formula & symmetry & system & functional & remark & result \\
\hline
WReTe4 & P-6m2, #187 & - & r2SCAN meta-GGA & - & density of states within about 0.2 eV of the Fermi level 0.523 states/eV per atom \\
Pd4GeSi & P-6m2 & - & DFT (PBEsol) & - & density of states within about 0.2 eV of the Fermi level 0.483 states/eV per atom \\
Zr4CN3 & Cmmm & - & DFT (PBE) & - & density of states within about 0.2 eV of the Fermi level 0.282 states/eV per atom \\
PtNi3Ga4 & R3, #146 & - & PW91 & - & density of states within about 0.2 eV of the Fermi level 0.329 states/eV per atom \\
ordered Ga0.5In0.5ZrN2 & Cmmm, #65 & - & DFT (PBEsol) & - & density of states within about 0.2 eV of the Fermi level 0.255 states/eV per atom \\
Cr3Ru3P2 & Pm & on the lattice of Mo3Ru3P2 & r2SCAN meta-GGA & doubtful & density of states within about 0.2 eV of the Fermi level 0.773 states/eV per atom; spin polarisation near the Fermi level 10.03 %; largest spin moment on one atom 3.222 μB \\
Sn5C3Ge2 & R3m, #160 & - & DFT (PBE) & - & density of states within about 0.2 eV of the Fermi level 0.215 states/eV per atom \\
Rb2Bi3 & Fmmm, #69 & - & DFT (PBE) & - & density of states within about 0.2 eV of the Fermi level 0.307 states/eV per atom \\
Fe2CoPd & P4/mmm, #123 & - & r2SCAN meta-GGA & - & density of states within about 0.2 eV of the Fermi level 0.396 states/eV per atom; mean Fermi velocity 5.265 10⁵ m/s; spin polarisation near the Fermi level -40.42 %; largest spin moment on one atom 3.146 μB \\
TaV2MoO6 & R3 & - & WC & - & density of states within about 0.2 eV of the Fermi level 0.419 states/eV per atom; spin polarisation near the Fermi level 75.73 %; largest spin moment on one atom 1.169 μB \\
TaWMo2P4 & Amm2, #38 & under biaxial strain of -1% in the (001) plane & r2SCAN meta-GGA & - & density of states within about 0.2 eV of the Fermi level 0.450 states/eV per atom; energy relative to the unstrained cell 4.511 meV/atom; mean in-plane stress, positive in tension -4.810 GPa \\
TiNbO4 & Cmmm, #65 & - & r2SCAN meta-GGA & - & density of states within about 0.2 eV of the Fermi level 0.553 states/eV per atom \\
WPF & P-6m2, #187 & - & r²SCAN+rVV10 & - & density of states within about 0.2 eV of the Fermi level 0.854 states/eV per atom \\
ZnSbBiS & P4/nmm, #129 & at 3 gigapascals & LAK & - & density of states within about 0.2 eV of the Fermi level 0.119 states/eV per atom \\
LiBi & P4/mmm, #123 & - & DFT (PBEsol) & - & density of states within about 0.2 eV of the Fermi level 0.320 states/eV per atom; mean Fermi velocity 13.16 10⁵ m/s; shear modulus (Hill average) 14.79 GPa; Young's modulus (Hill average) 39.45 GPa; elastic constant C11 97.48 GPa; elastic constant C12 19.98 GPa \\
ordered Hf0.8Zr0.2N & R-3m, #166 & at 6 gigapascals & SCAN & - & density of states within about 0.2 eV of the Fermi level 0.286 states/eV per atom \\